formula  case  method  remark  ²H NMR quadrupolar coupling parameter C_Q [MHz]  quadrupole asymmetry parameter η
a-InGaZnO (In:Ga:Zn = 2:1:2)  H atom (of a hydroxyl; nearest O at 0.974 and 2.15 Å; its O has Zn at 1.97 Å (which has 4 O), In at 2.10 Å (5 O)) at an O vacancy holding two H (charge +2; as one H on metal and a hydroxyl; the missing O was bonded to 3 In and 1 Zn; nearest metals Zn at 1.9 Å, In at 2.1 Å, In at 2.2 Å, Ga at 3.7 Å and In at 3.8 Å)  LAK on r²SCAN geometries  such values missed their lab check, which had only other elements; a learned potential made the glass  0.274  0.07
amorphous oxide of Ga and Zn in the atomic ratio 5:1  H atom (of a hydroxyl; nearest O at 1.008 and 1.67 Å; its O has Ga at 1.93 Å (which has 4 O), Zn at 2.18 Å (3 O), Ga at 2.23 Å (5 O)) at interstitial H (charge -1; as a hydroxyl; nearest metals Ga at 2.4 Å, Ga at 2.6 Å, Zn at 2.6 Å, Ga at 2.7 Å and Zn at 2.9 Å)  LAK on r²SCAN geometries  such values missed their lab check, which had only other elements; a learned potential made the glass; metals trap two of the electrons; includes a lasting rearrangement of the glass  0.175  0.04
a-InGaZnO (In:Ga:Zn = 2:3:1)  H atom (neighbours Ga at 1.53 Å (which has 3 O); nearest O at 2.59 and 2.81 Å) at an O vacancy with one H 2.5 Å away (charge -1; as H on metal; the missing O was bonded to 2 Ga and 1 Zn; the metals nearest to the vacant site are Ga at 1.4 Å, Zn at 1.6 Å, Ga at 2.9 Å, Ga at 3.4 Å and Zn at 3.4 Å)  r²SCAN  such values missed their lab check, which had only other elements; a learned potential made the glass; metals trap two of the electrons, and in HSE06 such forms are almost never as stable as charge +1  0.083  0.04
amorphous oxide of Ga and Zn in the atomic ratio 1:5  H atom (neighbours Zn at 1.67 Å (which has 3 O), Zn at 1.80 Å (4 O); nearest O at 2.71 and 2.86 Å) at interstitial H (charge -1; as H on metal; nearest metals Zn at 1.7 Å, Zn at 1.8 Å, Zn at 2.9 Å, Zn at 3.0 Å and Ga at 3.1 Å)  r²SCAN  such values missed their lab check, which had only other elements; a learned potential made the glass; usually not the lowest form at this charge  0.057  0.27
amorphous Ga-Zn oxide (Ga:Zn = 2:1)  H atom (of a hydroxyl; nearest O at 0.973 and 2.16 Å; its O has Ga at 1.84 Å (which has 4 O), Zn at 2.00 Å (4 O)) at interstitial H (charge +1; as a hydroxyl; nearest metals Ga at 2.5 Å, Zn at 2.6 Å, Ga at 3.2 Å, Zn at 3.3 Å and Ga at 3.3 Å)  LAK on r²SCAN geometries  such values missed their lab check, which had only other elements; a learned potential made the glass; includes a lasting rearrangement of the glass  0.272  0.07
amorphous oxide of In and Zn in the atomic ratio 1:1  H atom (of a hydroxyl; nearest O at 0.972 and 1.94 Å; its O has Zn at 2.06 Å (which has 5 O), Zn at 2.14 Å (6 O), In at 2.18 Å (6 O)) at interstitial H (charge +1; as a hydroxyl; nearest metals Zn at 2.5 Å, Zn at 2.5 Å, Zn at 2.5 Å, In at 2.7 Å and In at 2.8 Å)  HSE06 on r²SCAN geometries  such values missed their lab check, which had only other elements; a learned potential made the glass; includes a lasting rearrangement of the glass  0.270  0.01
amorphous In-Zn oxide (In:Zn = 1:5)  H atom (neighbours Zn at 1.76 Å (which has 2 O), Zn at 1.78 Å (4 O), Zn at 2.12 Å (4 O); nearest O at 2.55 and 2.62 Å) at an O vacancy with one H 2.7 Å away (charge -1; as H on metal; the missing O was bonded to 4 Zn; the metals nearest to the vacant site are Zn at 1.6 Å, Zn at 1.7 Å, Zn at 1.7 Å, Zn at 2.8 Å and Zn at 3.1 Å)  LAK on r²SCAN geometries  such values missed their lab check, which had only other elements; a learned potential made the glass; metals trap two of the electrons, and in HSE06 such forms are almost never as stable as charge +1  -0.037  0.49
amorphous Ga-Zn oxide (Ga:Zn = 1:1)  H atom (of a hydroxyl; nearest O at 1.003 and 1.73 Å; its O has Ga at 1.88 Å (which has 4 O), Ga at 1.90 Å (4 O)) at interstitial H (charge +1; as a hydroxyl; nearest metals Ga at 2.4 Å, Ga at 2.5 Å, Zn at 2.8 Å, Zn at 2.8 Å and Ga at 3.0 Å)  HSE06 on r²SCAN geometries  such values missed their lab check, which had only other elements; a learned potential made the glass  0.188  0.14
amorphous oxide of In and Ga in the atomic ratio 1:2  H atom (neighbours Ga at 1.56 Å (which has 3 O); nearest O at 2.69 and 2.71 Å) at an O vacancy holding one H (charge +1; as H on metal; the missing O was bonded to 3 Ga; nearest metals Ga at 1.6 Å, Ga at 2.8 Å, Ga at 2.9 Å, In at 3.1 Å and Ga at 3.5 Å)  r²SCAN  such values missed their lab check, which had only other elements; a learned potential made the glass  0.078  0.10
amorphous oxide of In and Zn in the atomic ratio 1:2  H atom (neighbours Zn at 1.60 Å (which has 3 O), Zn at 1.73 Å (3 O), Zn at 2.19 Å (3 O); nearest O at 2.42 and 2.63 Å) at an O vacancy holding one H (charge -1; as H on metal; the missing O was bonded to 4 Zn; nearest metals Zn at 1.7 Å, Zn at 1.7 Å, Zn at 1.9 Å, Zn at 2.3 Å and Zn at 3.2 Å)  HSE06 on r²SCAN geometries  such values missed their lab check, which had only other elements; a learned potential made the glass; it may ionize in a larger cell; metals trap two of the electrons, and in HSE06 such forms are almost never as stable as charge +1  0.057  0.79
a-InGaZnO (In:Ga:Zn = 1:3:6)  H atom (neighbours In at 1.86 Å (which has 4 O), In at 2.30 Å (5 O); nearest O at 2.61 and 2.75 Å) at an O vacancy holding one H (charge +1; as H on metal; the missing O was bonded to 3 In and 1 Zn; nearest metals In at 2.2 Å, In at 2.5 Å, Zn at 2.5 Å, In at 2.5 Å and In at 3.0 Å)  r²SCAN  such values missed their lab check, which had only other elements; a learned potential made the glass  0.037  0.43
a-InGaZnO (In:Ga:Zn = 2:1:3)  H atom (neighbours In at 1.78 Å (which has 4 O), Zn at 1.80 Å (3 O); nearest O at 2.48 and 2.57 Å) at an O vacancy holding one H (charge -1; as H on metal; the missing O was bonded to 2 In and 1 Ga; nearest metals In at 1.9 Å, Ga at 1.9 Å, In at 2.4 Å, Zn at 2.6 Å and Zn at 3.3 Å)  HSE06 on r²SCAN geometries  such values missed their lab check, which had only other elements; a learned potential made the glass; it may ionize in a larger cell; metals trap two of the electrons, and in HSE06 such forms are almost never as stable as charge +1  0.070  0.21
amorphous In-Ga oxide (In:Ga = 1:5)  H atom (neighbours Ga at 1.55 Å (which has 3 O); nearest O at 2.62 and 2.77 Å) at interstitial H (charge -1; as H on metal; nearest metals Ga at 1.6 Å, Ga at 2.9 Å, In at 3.4 Å, In at 3.4 Å and Ga at 3.5 Å)  LAK on r²SCAN geometries  such values missed their lab check, which had only other elements; a learned potential made the glass; usually not the lowest form at this charge  0.082  0.01
In₂O₃ in the amorphous phase  H atom (neighbours In at 1.74 Å (which has 4 O); nearest O at 2.33 and 2.60 Å; H at 1.64 Å) at two interstitial H from a split H2 (charge 0; as one H on metal and a hydroxyl; the metals nearest to either H are In at 1.7 Å, In at 2.7 Å, In at 2.8 Å, In at 2.9 Å and In at 3.2 Å)  r²SCAN  such values missed their lab check, which had only other elements; a learned potential made the glass; includes a lasting rearrangement of the glass  0.061  0.13
Ga₂O₃ in the amorphous phase  H atom (of a hydroxyl; nearest O at 0.985 and 1.76 Å; its O has Ga at 1.89 Å (which has 4 O), Ga at 2.05 Å (5 O)) at interstitial H (charge -1; as a hydroxyl; nearest metals Ga at 2.3 Å, Ga at 2.3 Å, Ga at 2.4 Å, Ga at 2.5 Å and Ga at 2.9 Å)  HSE06 on r²SCAN geometries  such values missed their lab check, which had only other elements; a learned potential made the glass; metals trap two of the electrons; includes a lasting rearrangement of the glass  0.225  0.12
a-InGaZnO (In:Ga:Zn = 2:1:1)  H atom (of a hydroxyl; nearest O at 0.975 and 1.91 Å; its O has Ga at 2.12 Å (which has 5 O), In at 2.15 Å (5 O), In at 2.27 Å (6 O)) at interstitial H (charge -1; as a hydroxyl; nearest metals In at 2.4 Å, Ga at 2.5 Å, In at 2.8 Å, In at 2.8 Å and In at 3.2 Å)  LAK on r²SCAN geometries  such values missed their lab check, which had only other elements; a learned potential made the glass; it may ionize in a larger cell; metals trap two of the electrons, and in HSE06 such forms are almost never as stable as charge +1; includes a lasting rearrangement of the glass  0.264  0.04